HfSbS4, P substituting for S (P_S) (next to 2 Hf and 1 Sb) in a sheet, 1 out of 24; BEEF-vdW (remark: doubtful: it includes the strain energy of another functional's geometry); substitution energy E_sub 2.20 eV